Calculated properties

formula  space group  case  functional  remark  result
zinc-blende ZnS  -  hydrogen–sodium complex (H_i–Na_Zn), charge 0, atom: Na with 6 S at 2.53 to 3.13 Å and 3 Zn at 2.84 Å, part of the defect  r2SCAN ΔSCF  such values missed their lab check, which had only other elements  Na 1s core-level binding energy shift relative to substitutional Na on the Zn site in charge state -1 1.11 eV; initial-state term of ΔEB(Na 1s) (reference: Na on the Zn site, defect charge -1) 1.18 eV; final-state relaxation contribution to the Na 1s BE shift (reference: Na on the Zn sublattice at charge -1) -0.07 eV
second transition state in the aqueous cleavage of the Si-Si bond of Si(SiH3)3-SiH3 (a cluster model of silicon) by OH⁻ with N(CH3)4⁺  -  3 further explicit waters, etchant at 1 mol/L, its parts already together, associative path; at this point: Si-Si breaks  ωB97M-V/SMD//B3LYP-D4  -  Si–Si(leaving group) Wiberg bond index 0.53; IAO-derived charge of the silicon center 0.39 e; IAO partial charge of the leaving silicon atom 0.00 e
zinc-blende CdTe  F-43m  interstitial H, net spin 1 μB at charge 0 and 0 μB at charge -1  DD-r2SCAN  one charge is never the lowest (negative U); from an extrapolated curve; such values missed their lab check  E_rel (q = -1, from the q = 0 geometry) 1.69 eV
the first transition state in the aqueous cleavage of the Si-N bond of Si(NHSiH3)2(NH2)-NHSiH3 (a cluster model of silicon nitride) by two HF  -  3 further explicit waters, etchant at 1 mol/L, its parts already together, associative path; at this point: Si-F forms and H transfer  B3LYP-D4/C-PCM  -  Si–N distance to the leaving group 1.708 Å; imag. freq. (abs. value) 91 cm^-1; d(Si–F) of the forming bond 2.309 Å; ∠(incoming group···central atom–leaving group) 79 °
bond scission in SiF3I* yielding SiF2I* + F* on Si-terminated HfSi(210) (axes chosen so that b < c < a)  -  -  r2SCAN+rVV10//rev-vdW-DF2  the same calculation in rev-vdW-DF2 missed its lab check; only an estimate, as no saddle converged  barrier height from the adsorbed reactant to the transition state 0.47 eV; transition-state energy relative to the gas-phase reactant -0.28 eV
In-Ga-Zn oxide (amorphous, 1:4:1 metal atomic ratio)  -  O atom (bonded to 3 Ga; 3.16 Å from the defect) at interstitial H (charge -1; as H on metal; nearest metals Ga at 1.7 Å, Zn at 1.8 Å, Ga at 2.8 Å, Ga at 3.0 Å and Ga at 3.1 Å)  r²SCAN  such values missed their lab check; a learned potential made the glass; usually not the lowest form at this charge  ¹⁷O NMR quadrupolar coupling parameter C_Q 5.64 MHz; EFG asymmetry parameter η 0.14
diamond cubic Si  Fd-3m  Bi on Si's site next to Se on Si's site, charge 0, spin 1/2, about C3v symmetry, nucleus: Se with 3 Si at 2.42 to 2.44 Å and 1 Bi at 3.16 Å, part of the defect, 2.42 Å from the atom with the most spin  HSE06  probably depends on the cell's size  Voronoi spin population of the atom 0.032 electrons; site-projected net spin of s character (PAW sphere) 0.026 electrons; site-projected net spin of p character (PAW sphere) -0.004 electrons; d-projected spin magnetization within the atom's PAW sphere 0.003 electrons
low quartz (SiO2)  -  sulfur-on-oxygen substitution, C1 geometry, q = 0  r²SCAN  -  ⟨d(S–Si)⟩ over 2 Si neighbors of the defect S 2.076 Å; net integrated spin magnetization 0 Bohr magnetons
a free-standing (211) film of 5 cation layers cut from antipolar orthorhombic (Pbca) ZrO2  -  indexed on a 10.1 × 5.3 × 5.1 Å cell, at -3% biaxial strain, bare  r2SCAN+rVV10  this method missed its lab check  percent change in the distance between cation planes 1 and 2 with respect to the bulk (counting inward from each surface and averaging the two) 2.0 %; percent change in the distance between cation planes 2 and 3 with respect to the bulk (counting inward from each surface and averaging the two) 0.4 %
β-phase Si3N4(0001), clean and reconstructed  -  one impact of a neutral 25 eV H atom, along the surface normal, targeted 0.1 Å off the highest Si atom, path 0.10 Å from Si (0.6 Å below the top) and 1.66 Å from N (at the top), 0 K slab, depth zero at the host's highest atom, positive downward  r2SCAN molecular dynamics  the pseudopotentials make the closest collision's repulsion too low; one trajectory, not a mean  depth of the projectile at t = 0.1 fs -2.46 Å; depth of the projectile at t = 1 fs -1.83 Å; depth of the projectile at t = 1.9 fs -1.20 Å; depth of the projectile at t = 2.9 fs -0.57 Å; depth of the projectile at t = 4 fs -0.05 Å; depth of the projectile at t = 4.6 fs -0.16 Å
reaction Ru(Me-amd)2(CO)2* → Ru(Me-amd)(CO)2* + Me-amd* on Ru(0001)  -  Me-amd: N,N'-dimethylacetamidinate  r2SCAN+rVV10//rev-vdW-DF2  this method puts whole depositions too far uphill; a ligand is bound by another atom than usual  energy of reaction with all species adsorbed separately -0.61 eV
Al adatom on freestanding pristine 1H-WSe2 monolayer, biaxially stretched by 4%  -  -  HSE06+rVV10 on r2SCAN+rVV10 geometries  the same calculation in r2SCAN+rVV10 missed its lab check; at its deepest site the atom has taken the place of one W, which it pushed off  binding energy at the most stable site, relative to the free atom (positive = bound) 2.17 eV